Simulation summary

* Ti₃Fe₄P₄ in Immm, Mn substituting for Ti (MnTi) (6-fold site), sublattice concentration 1/9: GAM (remark: doubtful: it includes the strain energy of another functional's geometry) substitution energy 2.20 eV
* Sr₂CaPt₄Ga₃ in C222, Au substituting for Pt (AuPt) (site 3 of 3), sublattice concentration 1/12: BEEF-vdW (remark: doubtful: it includes the strain energy of another functional's geometry) substitution energy 0.43 eV
* GaAl₃B₂As₆ in P3m1, Te substituting for As (TeAs) (site 6 of 6), sublattice concentration 1/18: GGA-PBEsol (remark: doubtful) substitution energy 1.40 eV
* W₃Si₅C₈ in Pm, P substituting for C (PC) (site 7 of 8), sublattice concentration 1/16: PET-MAD-S 1.6 (machine-learned potential) substitution energy 0.43 eV
* Hf2SnS5Se in P3m1, Te substituting for Se, 1 in 4: mBEEF (remark: doubtful: it includes the strain energy of another functional's geometry) substitution energy 0.87 eV
* Mg₃Au₂In in Pmc2₁, Zn substituting for In (ZnIn), sublattice concentration 1/4: PET-OMat-S (machine-learned potential) substitution energy 0.13 eV
* MgPt₂Zn₂Ga₂ in R-3m, Pd substituting for Pt (PdPt), sublattice concentration 1/8: rev-vdW-DF2 (remark: doubtful: it includes the strain energy of another functional's geometry) substitution energy 0.36 eV
* BaNb₄O₆ in P4/mmm, Pb substituting for Nb (PbNb) (5-fold site), sublattice concentration 1/16: PET-OMAD-S (machine-learned potential) substitution energy 5.10 eV
* In3AlPAs3 in Pmm2, Hg substituting for Al, 1 in 4: r²SCAN substitution energy 2.05 eV
* Cd2Zn2Se3Te in R3m, Cu substituting for Cd (site 1 of 2), 1 in 8: r²SCAN+D3(BJ) (remark: doubtful: it includes the strain energy of another functional's geometry) substitution energy 1.60 eV
* MnRh2In in Fm-3m, Pb substituting for In, 1 in 8: PET-OMat-S (machine-learned potential) (remark: not the ground state) substitution energy 0.85 eV
* MnFe in P-6m2, Mo substituting for Fe (MoFe), sublattice concentration 1/18: r²SCAN+rVV10 substitution energy 0.34 eV
* Sr3SbO6 in R-3, Y substituting for Sr (site 1 of 2), 1 in 12: HSE substitution energy -5.71 eV
* YPt2B in P3212, Ni substituting for Pt, 1 in 18: MACE-MPA-0 (machine-learned potential) substitution energy 1.02 eV
* CaAu₆Ge₂ in P4/mmm, Pd substituting for Au (PdAu) (12-fold site), sublattice concentration 1/24: GGA-PBEsol (remark: doubtful) substitution energy -0.17 eV
* In₄Al₃Sb₇ in Imm2, Hg substituting for In (HgIn) (site 2 of 2), sublattice concentration 1/8: r²SCAN+rVV10+SOC (remark: doubtful: it includes the strain energy of another functional's geometry) substitution energy 0.88 eV